Simulation summary

Crystal	System	Method	Remark	Result
electron-attachment-induced fragmentation of vapor-phase SiClI2 into SiI2⁻ and neutral Cl	-	r2SCAN-D4//ωB97X-D3(BJ)	not checked against measurements	thermochemical threshold at 0 K 1.29 eV
(P, N) co-doped rutile TiO2 with 1 P replacing Ti and 1 N replacing O in 8 formula units	lowest-energy configuration in the search, zero-stress geometry, symmetry P1, a ≤ b along the parent rutile axes	LDA	the same calculation in PBEsol on the r2SCAN+rVV10 structure missed its lab check	optical dielectric constant ε_opt (E ∥ a) 6.40; high-frequency relative permittivity ε∞ in the b direction 6.84; high-frequency dielectric constant along c 8.05
reaction SnCl2(AsH3)(g) + e⁻ → SnCl(AsH3)(g) + Cl⁻(g)	-	PBE0-D3(BJ)//ωB97X-D3(BJ)	not checked against measurements	thermochemical threshold at 0 K 0.42 eV
dehydrated amorphous SiO2 with 1.4 free OH groups per nm² and strained, exposed Si atoms	reaction MoO2Cl2 → MoO2Cl2* (in which the surface's O-Si bond parts) at a full inhibitor layer of aniline (bound by aniline → C6H6N* + H*; 1.4 per nm²), less one molecule per cell,, A = 1.45 nm² per cell	HSE06-D3(BJ)//r2SCAN+rVV10	not checked against measurements; one patch of a glass that a learned potential made; the slab has a lower form	reaction energy with the products still adsorbed, referenced to the separated reactants -2.22 eV
bare Ru(0001)	reaction [C5H6O2]H* + HfCl4 → [C5H6O2]HfCl3* + HCl at a full inhibitor layer of acetylacetone (enol) (bound by Hacac → C5H7O2* + ½ H2; 2.5 per nm²), 1.57 nm² cell	rev-vdW-DF2//r2SCAN+rVV10	not checked against measurements	saddle-point energy relative to the isolated reactants 0.31 eV; activation barrier relative to the adsorbed state 1.30 eV; ΔE, separated reactants → separated products -0.48 eV
Ruddlesden-Popper phase Sr2TiO4	I4/mmm film in (001) orientation, strained -0.5% along both in-plane directions	r2SCAN+rVV10	not checked against measurements	mean strontium–ligand distance 2.658 Å; smallest nearest-neighbor distance around Sr 2.471 Å; effective coordination number (ECN) of strontium 8.7; maximum displacement of strontium atoms from their ideal sites 0.04 Å; mean titanium–ligand distance 1.947 Å; smallest nearest-neighbor distance around Ti 1.928 Å
otherwise H-covered Si(001)-2×1	band of the bend of SiH bonded to Ge and two Si (2 modes per cell) at the reacting site after the step GeH4(g) → GeH3* + H* (at the two atoms of one dimer (bare Si and bare Ge)), 2.4 nm² cell	r2SCAN+rVV10	not checked against measurements; this method's intensities are noisy on Si and Ge, and weak ones by twofold or more; the product may have lower forms	infrared band strength per cell for out-of-plane polarisation 0.7 km/mol
hydroxylated monoclinic HfO2(-111), with 2.3 terminal OH and 2.3 bridging OH per nm²	reaction O-Hf(C5H5)(NMe2)2* + O3 → O-Hf(C5H5)(NMe2)(NMeCH2-OOOH)* (oxidant's insertion; following O-H* + HfCp(NMe2)3 → O-Hf(C5H5)(NMe2)2* + HNMe2; the grafted Hf is bonded to two O of the surface), 1.31 nm² cell	RPBE//r2SCAN+rVV10	not checked against measurements; a barrierless path may exist; a higher saddle may lie on the way; one determinant describes ozone poorly	energy of the transition state above the separated reactants 0.30 eV; ΔE‡_rev 1.66 eV
rhombohedral InGaZnO4 (R3m) with Zr substituting for 25% of the Ga (3.1×10²¹ dopants per cm³)	non-SOC calculation, crystal with distinct Ga and Zn layers, ordered array of charge-neutral dopants, undoped lattice constants from r2SCAN	LAK on r2SCAN geometries	not checked against measurements	Fermi velocity relative to that of the undoped band, corrected for supercell zone folding 1.02; unfolded spectral weight at the Fermi level 90 %; Zr contribution to the band at the Fermi level 2.0 %; projected weight of the undoped band on the atom to be replaced, at the Fermi surface 4.5 %
hafnon (HfO4Si)	N atom occupying an O lattice site, charge 0, spin 1/2, about Cs symmetry, nucleus: Si with 3 O at 1.62 Å and 1 N at 1.71 Å, 1.71 Å from the atom with the most spin	HSE	the isotropic part lacks core polarization	²⁹Si principal hyperfine coupling constant (smallest in magnitude) 32.8 MHz; ²⁹Si principal hyperfine coupling constant (intermediate in magnitude) 33.7 MHz; largest-magnitude principal value of the ²⁹Si hyperfine tensor 36.4 MHz
gaseous [Ga(OEt)3]2	-	PBE0-D3(BJ)	-	total dipole moment 0.68 D; energy of the highest-lying occupied molecular orbital -7.45 eV; calculated HOMO-LUMO energy gap 7.15 eV; zero point energy 1113.8 kJ/mol; S°(298 K) 798 J/(mol K); wavenumber of the strongest IR-active mode in the harmonic approximation 1148 cm⁻¹
beta-N4Si3	O interstitial paired with a Si-on-N antisite, charge 0, spin 1/2, on the N site with 3 Si at a mean 1.74 Å, about C1 symmetry, nucleus: O with 2 Si at 1.63 to 1.65 Å, part of the defect, 2.8 Å from the atom with the most spin	r2SCAN on HSE06 geometries	this charge is never the stable one; in a test radical the isotropic part was over 25% off the all-electron value	¹⁷O Fermi contact term -20.5 MHz; ¹⁷O anisotropic hfi parameter (A∥ − a)/2 -6.90 MHz
Pca2_1 HfO2:(Y,Ce) with 12.5% Y and 6.25% Ce on the cation sublattice and 3.12% charge-compensating V_O on the O sublattice	unstressed, disorder represented by a single Hf26Y4Ce2O62 quasirandom cell	HSE	the polar phase is strongly distorted	orientationally averaged static dielectric constant, clamped cell 26.3; long-axis (a) static dielectric constant, strain-clamped 20.9; ε22^S (static) 25.8; static dielectric tensor component ε33 at fixed strain, with 3 along the polar axis c 32.3
zinc-blende CSi	Gd atom occupying a C lattice site	DD-RSH-CAM	this charge state isn't settled	r_min(Gd–Si), charge state q = +4 2.50 Å; displacement of Gd from the lattice site in charge state +4 0.98 Å; r_min(Gd–Si), charge state q = +3 2.48 Å; displacement of Gd from the lattice site in charge state +3 0.99 Å; r_min(Gd–Si), charge state q = +2 2.48 Å; displacement of Gd from the lattice site in charge state +2 0.92 Å
clean (001)-oriented C54 TiSi2 surface	S atom (bonded to H and C, and to Ti of the surface) of intact adsorbed MeSH, surface coverage 0.64 nm⁻²	RPBE ΔSCF on r2SCAN+rVV10 geometries	not checked against measurements; the thin slab distorts; the surface is metastable, as it has a lower form	core-level S 2p3/2 binding-energy shift (relative to S bonded to H and C in gaseous MeSH, after adding the adsorbate-free surface's work function) -1.81 eV
(0001) GaN capped with HfO2	O atom (bonded to 2 Hf at 1.95 to 2.05 Å with an angle of 103°; 1.8 Å into the amorphous HfO2 from the interface at the N face (000-1) of GaN) in a stack	HSE06 ΔSCF	atoms' shifts narrowly missed their lab check; one small model of the interface	ΔBE(O 1s) vs. the amorphous HfO2 interior mean -0.74 eV